Calculated properties

We ran transition-state theory on r²SCAN+rVV10 on the reaction O-H* + APTES → O-Si(OEt)2(C3H8N)* + EtOH (APTES = (3-aminopropyl)triethoxysilane) on amorphous Al2O3 with 7.2 OH/nm² (at a gas pressure of 10 Pa, in a 1.11 nm² simulation cell) (remark: this method missed its lab check on sticking probabilities; crowded by its periodic images; one patch of a glass that a learned potential made; the slab has a lower form) and found that its log10 of the net rate per site in s⁻¹, ignoring competing reactions (150 °C) is -1.8, its log10 of the net rate per site in s⁻¹, ignoring competing reactions (250 °C) is 0.8, its log10 of the net rate per site in s⁻¹, ignoring competing reactions (350 °C) is 2.5 and its log10 of the net rate per site in s⁻¹, ignoring competing reactions (450 °C) is 1.9.
We ran transition-state theory on rev-vdW-DF2//r²SCAN+rVV10 on the reaction Ru(tmm)(CO)3 → Ru(tmm)(CO)2* + CO (Ru(tmm)(CO)3 = tricarbonyl(trimethylenemethane)ruthenium) at a full inhibitor layer of (tert-butyl)(dimethylamino)dimethylsilane (bound by SiMe2(tBu)(NMe2) + H* → SiC6H15* + C2H7N; 2.1 per nm²) on amorphous SiO2 with 4.1 OH per nm² (1.45 nm² cell, gas at 10 Pa) (remark: not checked against measurements; from a constrained structure, not a true saddle; one patch of a glass that a learned potential made; the slab has a lower form; with estimated vibrations) and found that its log10 of the net rate per site in s⁻¹, ignoring competing reactions (150 °C) is -22.7, its log10 of the net rate per site in s⁻¹, ignoring competing reactions (250 °C) is -18.6 and its log10 of the net rate per site in s⁻¹, ignoring competing reactions (350 °C) is -15.8.